Computed values

## amorphous GeS2, one CO2 molecule, at one cell's bottleneck, centred 2.53 Å from the nearest atom of the undisturbed glass, closest contact O to S 2.82 Å
PBE0-D3(BJ) on r2SCAN+rVV10 geometries results
remark: not checked against measurements; a learned potential made the glass
Ea for permeation (highest transition state on the easiest route through the glass vs. the free gas): 0.25 eV
diffusion activation energy ED (maximum along the most favourable pathway through the glass, measured from the most stable site): 0.65 eV

## β-Si3N4 (space group P63/m), Hf on Si's site next to a vacancy of N, on the N site with 3 Si neighbours at a mean 1.73 Å, net spin 1 μB at charge +2 and 0 μB at charge +1
DD-r2SCAN results
remark: one charge is never the lowest (negative U); one vibration describes it poorly; such values missed their lab check
ħω_eff, charge state q = +2, along the +2/+1 configuration coordinate: 24 meV
dimensionless Huang–Rhys coupling constant S for the defect relaxing in charge state +1 from its charge +2 geometry: 45
ħω_eff, charge state q = +1, along the +2/+1 configuration coordinate: 35 meV
emission linewidth at 0 K for electron capture by the +2 charge state: 0.49 eV

## clean W(110) surface, band of the Mo-O stretch of O bonded to Mo and two W (mixed with the symmetric W-O stretch of O bonded to Mo and two W; one mode per cell) at the reacting site before the step MoO2Cl* → MoO2* + Cl* (earlier: MoO2Cl2 dissociates at its bond to Cl), 1.1 nm² cell
rev-vdW-DF2 results
remark: other bonds also changed, which the equation doesn't show
average bond length for the stretching mode: 1.961 angstrom

## the gas-phase protolysis Pt(NH2)2F4 + NH3 → Pt(NH2)3F3 + HF
PW6B95-D3(BJ)//ωB97X-D3(BJ) results
remark: the same calculation in ωB97M-V missed its lab check on activation energies; spin-contaminated; a species has a lower, rearranged form; part of the path wasn't followed, so the barrier may be higher
activation enthalpy ΔH‡ at 298 K for the singlet pathway from isolated reactants: 63.8 kJ/mol

## gaseous Ta(CH3O)4F
ωB97X-D3(BJ) results
magnitude of the dipole moment: 0.38 D

## monoclinic (P21/c) Hf0.5Zr0.5O2 with Al on 12.5% of the cation sites and Mo on 6.25% of the cation sites, stress-free, one quasi-random Hf13Zr13Al4Mo2O64 cell
HSE06 results
remark: not checked against measurements
computed band gap (counting any defect levels): 3.48 eV

## B3 AlAs, germanium dopant on an arsenic site (GeAs), charge +1, 2 unpaired electrons, no free-carrier scattering, 1e20 defects/cm³
PBEsol (partly with r2SCAN force constants) + T-matrix and Boltzmann transport results
remark: the same calculation in r2SCAN missed its lab check on dopants that give free carriers; the defect's scattering is probably a little low; leaves out scattering by the defect's spin or reorientation; rough, as its electronic state depends on the k-points; sensitive to a small gap between the defect's levels
κL (300 K, defect IFC perturbation only): 32.6 W m-1 K-1

## Al₃Nb (space group #139), scandium dopant on an aluminum site (ScAl), the lowest of the inequivalent sites
optB86b-vdW on r2SCAN geometries results
remark: not checked against measurements
heat of solution of scandium (references: bulk Sc and bulk Al): 0.50 eV

## amorphous In-Ga oxide (In:Ga = 2:1), O atom (neighbours Ga at 1.95 Å (which has 5 O), In at 2.13 Å (6 O), In at 2.16 Å (6 O), In at 2.22 Å (6 O)), defect-free, quenched sample 7
r2SCAN results
remark: not checked against measurements; a learned potential made the glass
O 1s binding energy shift without final-state effects, relative to the O average in the defect-free film: 0.19 eV

## wurtzite AlN (space group #186), calcium–zinc defect pair (CaAl–ZnAl), charge +1, spin 3/2, about Cs symmetry, nucleus: Al with 4 N at 1.86 to 1.89 Å, 3.97 Å from the atom with the most spin, mean of 2 alike
HSE06 results
remark: a state with opposed spins is lower; the ground state is unsure; the isotropic part lacks core polarization
smallest-magnitude principal value of the ²⁷Al hyperfine tensor: -7.84 MHz
aluminum-27 A-tensor principal value ranked second by magnitude: -8.51 MHz
largest-magnitude principal value of the ²⁷Al hyperfine tensor: -8.73 MHz

## amorphous In-Ga-Zn oxide (In:Ga:Zn = 10:1:1), O atom (bonded to 2 In, 1 Ga and 1 Zn; 2.70 Å from the defect) at interstitial H (charge -1; as H on metal; nearest metals Ga at 1.6 Å, In at 2.9 Å, In at 3.1 Å, Zn at 3.2 Å and In at 3.3 Å)
r2SCAN results
remark: such values missed their lab check; a learned potential made the glass; the structure isn't a minimum in HSE06; usually not the lowest form at this charge
nuclear quadrupole coupling constant C_Q of ¹⁷O: -1.75 MHz
asymmetry parameter η of the electric field gradient tensor: 0.45

## reaction RhCp(CO)2(g) + 11/12 O3(g) → Rh(s) + 3/4 CpH(g) + 5/4 CO2(g) + 2 CO(g) + 1/4 H2O(g)
ωB97M(2) with measured sublimation enthalpies results
remark: the same calculation in ωB97M-V missed its lab check
enthalpy of reaction at 298 K: -6.65 eV

## single W adatom on the Ta_0.75Pt_0.25 top layer of Ta(110)
PBEsol results
remark: not checked against measurements; the added element's arrangement is assumed
Ed (hopping, easiest direction): 1.673 eV
adatom–surface atom exchange barrier, Eex: 1.213 eV

## otherwise clean Si(001)-2×1, with its top layer of Ge, reaction AsH* → As* + H* (decomposition of an adsorbed fragment; the group's H moves to a surface Ge atom that is two bonds from its site) bridging the two atoms of one dimer (Ge and Ge), 2.36 nm² cell
r2SCAN+rVV10 results
remark: the path was followed in a higher electronic state
Δμz (outward), adsorbed-product state minus pre-step surface: -0.02 e Å

## arsenic-doped diamond (Fd-3m, 3.12% of C sites substituted, 5.5×10²¹ cm⁻³), periodic array of neutral dopants, at the undoped r2SCAN lattice, no spin-orbit coupling
HSE06 on r2SCAN geometries results
remark: this method missed its lab check
computed Eg(charged) − Eg(neutral) for the undoped host with as many extra electrons in jellium: -0.117 eV
m*_opt (undoped host + jellium, same electron concentration): 0.455 m_0
bare plasma frequency ωp of the dopant-free host with equally many electrons in jellium: 4.10 eV

## amorphous Ga-Zn-O with Ga:Zn = 1:2, O atom (bonded to 2 Ga and 1 Zn; 3.01 Å from the defect) at interstitial H (charge -1; as H on metal; nearest metals Zn at 1.6 Å, Zn at 1.8 Å, Ga at 3.2 Å, Ga at 3.4 Å and Zn at 3.5 Å)
r2SCAN results
remark: not checked against measurements; a learned potential made the glass; usually not the lowest form at this charge; includes a lasting rearrangement of the glass; without the cell's charged background, about 0.2 eV higher per unit of positive charge; with the core hole its sign may differ
O 1s binding energy shift without final-state effects, relative to the O average in the defect-free film: 0.02 eV
initial-state oxygen 1s core-electron binding energy minus that of the same atom without the defect: -0.01 eV

## second transition state in the aqueous cleavage of the Ge-O bond of Ge(OH)3-OH by acid hydrolysis with H3O⁺, 3 further explicit waters, etchant at 1 mol/L, associative path; at this point: Ge-O breaks and H transfer
ωB97M-V/SMD//B3LYP-D4 results
WBI(Ge–O_leaving): 0.31
net atomic charge of the germanium centre from intrinsic atomic orbitals: 1.75 e
partial charge on the leaving oxygen from intrinsic atomic orbital analysis: -0.70 e

## single O atom adsorbed on Au(100)
r2SCAN+rVV10 results
remark: not checked against measurements
adatom binding energy relative to the free atom (negative = bound): -2.841 eV

## magnesium and silicon co-doped Al₀.₆₇Sc₀.₃₃N, rocksalt phase, at 4.17% and 4.17% of the cation sites, respectively, stress-free, one quasi-random Al28Sc16Si2Mg2N48 cell
HSE06 on r2SCAN+rVV10 geometries results
remark: the same calculation in r2SCAN+rVV10 missed its lab check
relative energy with respect to the wurtzite phase: 120.9 meV per formula unit

## amorphous In-Zn oxide (In:Zn = 2:1), O atom (bonded to 4 In; 3.21 Å from the defect) at an O vacancy holding one H (charge -1; as H on metal; the missing O was bonded to 3 In; nearest metals In at 1.8 Å, In at 2.0 Å, In at 3.0 Å, In at 3.5 Å and Zn at 3.5 Å)
HSE06 on r2SCAN geometries results
remark: such values missed their lab check; a learned potential made the glass; it may ionize in a larger cell; metals trap two of the electrons, and in HSE06 such forms are almost never as stable as charge +1; includes a lasting rearrangement of the glass
nuclear quadrupole coupling constant C_Q of ¹⁷O: 1.42 MHz

## bilayer of GaSe-type GaInSe2 (Se-Ga-In-Se from the bottom) on GaSe-type GaInSe2 (Se-In-Ga-Se from the bottom) midway between AbbA BccB and AbbA CaaC stacking, sites lettered from the bottom, anions in capitals
LDA results
remark: not checked against measurements
sliding energy measured from the AbbA BccB registry: 19.51 meV per unit cell
vdW gap d_vdW (atomic plane to atomic plane): 3.152 angstrom

## low-cristobalite SiO₂(101) (single-silanol coverage: 4.9 nm⁻²), gain peak (mostly the O-H stretch of hydrogen-bonded OH bonded to Si; the higher in wavenumber of 2 such) in the infrared difference spectrum (after less before, reacting groups only, field normal to the surface, 20 cm-1 line width) of the step O-MoCl4* + H2O → O-MoCl3(OH)* + HCl (earlier: MoCl5 binds at O-H and loses Cl as HCl), 1.6 nm² cell
r2SCAN+rVV10 results
remark: not checked against measurements; the product may have lower forms
per-cell gain in infrared absorption intensity, given as that of one equally tall line: 110 km/mol

## AlCTi₂ (space group #194), magnesium interstitial defect (Mgᵢ)
optB86b-vdW on r2SCAN geometries results
remark: not checked against measurements; it pushes an atom of Al off its site
solution energy of Mg relative to bulk Mg: 1.88 eV

## OH adsorbed on Mo(110) precovered with 2.9 (CH3)3CN per nm², 1.75 nm² cell
optB88-vdW//rev-vdW-DF2 results
remark: the same calculation in rev-vdW-DF2 missed its lab check on clean surfaces
formation energy ΔEf with respect to gaseous H₂O and H₂: -1.40 eV

## a-InGaZnO (In:Ga:Zn = 3:2:1), Ga atom (bonded to 4 O; to 5 O without the defect; 2.06 Å from the defect) at an O vacancy (charge +2; the missing O was bonded to 2 In and 1 Ga; nearest metals Ga at 2.1 Å, In at 2.4 Å, In at 2.4 Å, In at 3.5 Å and Ga at 3.7 Å)
r2SCAN results
remark: such values missed their lab check; a learned potential made the glass
⁷¹Ga quadrupole coupling constant (C_Q): 18.2 MHz
asymmetry parameter η of the electric field gradient tensor: 0.57

## HfCp(NMe2)3 adsorbed on bare In0.5Ga0.5As(110), coverage 0.51 per nm², intact
rev-vdW-DF2//r2SCAN+rVV10 results
remark: the same calculation in r2SCAN+rVV10 missed its lab check; the alloy is an ordered stand-in
adsorbate binding energy Eb (more negative = stronger binding): -1.06 eV

## amorphous In-Zn-O with In:Zn = 5:1, O atom (bonded to 4 In; 2.93 Å from the defect) at an O vacancy with one H 2.1 Å away (charge -1; as H on metal; the missing O was bonded to 3 In; the metals nearest to the vacant site are In at 1.7 Å, In at 1.8 Å, In at 2.2 Å, In at 3.6 Å and In at 3.9 Å)
LAK on r2SCAN geometries results
remark: such values missed their lab check; a learned potential made the glass; the structure isn't a minimum in HSE06; metals trap two of the electrons, and in HSE06 such forms are almost never as stable as charge +1
nuclear quadrupole coupling constant C_Q of ¹⁷O: 1.71 MHz

## gaseous SnHBr, name: bromohydridotin
binary-encounter-Bethe (BEB) theory on G0W0 levels//ωB97X-D3(BJ) results
remark: not checked against measurements
total EI cross section (10 eV): 0.213 Å²
total EI cross section (12 eV): 1.17 Å²
total EI cross section (15 eV): 3.10 Å²
total EI cross section (20 eV): 5.67 Å²
total EI cross section (30 eV): 8.41 Å²
total EI cross section (50 eV): 9.74 Å²

## a-InGaZnO (In:Ga:Zn = 1:1:4), O atom (of a hydroxyl; neighbours Zn at 1.99 Å (which has 4 O), Ga at 2.01 Å (4 O), Zn at 2.25 Å (4 O); H at 0.992 Å; 0.99 Å from the defect) at interstitial H (charge +1; as a hydroxyl; nearest metals Zn at 2.4 Å, Ga at 2.4 Å, Zn at 2.6 Å, In at 2.7 Å and Ga at 3.3 Å), 1 eV broadening, energy scale calibrated to ZnO's measured peak
LAK with a full core hole on r2SCAN geometries results
remark: such values missed their lab check; a learned potential made the glass; includes a lasting rearrangement of the glass
O K-edge XANES onset energy at σ = 0.25 Mb: 533.86 eV
spectral centroid Ec of the oxygen K-edge absorption in the range 528 to 548 eV: 539.40 eV
oxygen K-edge absorption peak energy (1st of 2 peaks): 538.2 eV
O K-edge absorption peak energy (2nd of 2 peaks): 544.0 eV

## a-InGaZnO₄, O atom (bonded to 1 In and 2 Ga; 3.55 Å from the defect) at an O vacancy with one H 2.7 Å away (charge -1; as H on metal; the missing O was bonded to 1 In and 2 Zn; the metals nearest to the vacant site are Zn at 1.2 Å, Zn at 1.8 Å, In at 2.3 Å, Ga at 2.9 Å and Ga at 2.9 Å)
HSE06 on r2SCAN geometries results
remark: such values missed their lab check; a learned potential made the glass; metals trap two of the electrons, and in HSE06 such forms are almost never as stable as charge +1
nuclear quadrupole coupling constant C_Q of ¹⁷O: 5.70 MHz

## a-InGaZnO (In:Ga:Zn = 1:3:6), O atom (neighbours Zn at 1.92 Å (which has 4 O), Zn at 1.92 Å (4 O), Zn at 1.96 Å (4 O), In at 2.15 Å (6 O); 2.64 Å from the defect) at an O vacancy (charge +2; the missing O was bonded to 1 Ga and 2 Zn; nearest metals Zn at 2.3 Å, Zn at 2.4 Å, Ga at 2.5 Å, Zn at 2.9 Å and Ga at 3.0 Å), 1 eV broadening, energy scale calibrated to ZnO's measured peak
r2SCAN with half a core hole results
remark: not checked against measurements; a learned potential made the glass
absolute height of the 1st of 3 peaks in the oxygen K-edge absorption spectrum: 0.61 Mb
cross section at the 2nd of 3 maxima in the O K-edge NEXAFS: 1.04 Mb
oxygen K-edge X-ray absorption cross section at peak 3 of 3: 1.13 Mb

## zinc-blende InP, phosphorus–phosphorus defect pair (PIn–PIn), charge 0, C1 symmetry, local vibrational mode: the 9th highest of 15 found about its light atoms, mostly of atoms other than the defect's P and P, in a phonon gap
r2SCAN results
remark: its lab check passed, but had no case like this; further local modes may be missing
harmonic vibrational frequency: 265 cm^-1